{"formula": "W", "sg": "Im-3m", "case": "ordered alloy formed by replacing 1 out of every 16 W atoms with Ir, uncharged W15Ir ordered cell, symmetry Pm-3m, pulled along [100] under uniaxial stress", "xc": "r2SCAN", "length of the most stretched W–W bond at 12.5% tensile strain [angstrom]": 3.622, "length of the most stretched W–W bond at 15% tensile strain [angstrom]": 3.684}